Computed values

[r2SCAN+rVV10] Al(SCN)3 [P-31m]: E_f = -0.05 eV per atom
[r²SCAN] CaBe2As2 [P-3m1]: mean atomic volume = 17.6 Å³ per atom
[r²SCAN] AuAlWO6 [No. 14]: E_f = -1.89 eV per atom
[r²SCAN] Hf3Mn3C [Fd-3m]: mean atomic volume = 15.9 Å³ per atom
[r2SCAN+rVV10] GaSn2O3(BO3) [No. 2]: E_f = -2.05 eV per atom
[r²SCAN] Cu2AtI [No. 122]: computed minimum direct band gap = 1.05 eV
[r²SCAN] RbK5Si6B18 [No. 156], (11-20) surface: surface energy per unit area = 1.76 J m-2
[r2SCAN+U+rVV10] AgMnSbO4F2 [No. 2]: computed minimum direct band gap = 0.88 eV
[r²SCAN] CoAg6Sn [No. 59]: E_f = 0.03 eV per atom
[r²SCAN] CuSiO [No. 5]: mean atomic volume = 12.8 Å³ per atom
[r2SCAN+rVV10] ZnSn2SiO5 [No. 19]: total magnetic moment per atom = 0.00 μ_B/atom
[r2SCAN+rVV10] TaNb3V2Se16S2 [No. 6]: maximum magnetic moment on an individual atom = 1.16 μ_B, magnetization = 0.00 T, magnitude of the spin polarisation of the Fermi-level density of states = 0.00 %, energy change from FM to the most stable non-FM ordering = -15.1 meV per magnetic atom
[r²SCAN] YMnNiGe2 [P4/nmm]: total magnetic moment per atom = 0.00 μ_B/atom
[r²SCAN] Cu2PdSi [Pmmn], no spin: computed energy gap = 0.00 eV
[r²SCAN] Nb2PdSn2 [Imma]: ρ = 8.92 g cm⁻³, E_compound − E_competing phases = 75 meV per atom, cohesive energy = 4.95 eV per atom, Fermi-level density of states = 0.65 per eV per atom
[r2SCAN+rVV10] nickel(III) oxide hydroxide [No. 8] (remark: the magnetic order is undecided): total magnetic moment per atom = 0.25 μ_B/atom
[r²SCAN] MgScTiS4 [No. 6]: E_f = -1.82 eV per atom
[r2SCAN+rVV10] ZnRuF7 [No. 147]: E_f = -2.19 eV per atom
[r²SCAN] B5C2N5 [No. 156], (0001) surface (remark: may be polar): surface energy per unit area = 3.54 J m-2
[r2SCAN+rVV10] RhNbF8 [No. 2]: computed energy gap = 1.68 eV
[r²SCAN] CaRu2Se5 [No. 4]: ρ = 6.55 g cm⁻³, E_compound − E_competing phases = 227 meV per atom, cohesive energy = 4.16 eV per atom
[HSE06 with spin-orbit coupling] Pd3Al2S6 [No. 229]: ΔEg (smallest vertical gap minus band gap, HSE06 with SOC) = 0.19 eV, HSE06 band gap reduction due to spin-orbit coupling = 0.01 eV
[r2SCAN+U] orthorhombic SrCuO2: E_f = -1.99 eV per atom
[r²SCAN] Mn5P2Te2 [No. 164]: E_f = -0.54 eV per atom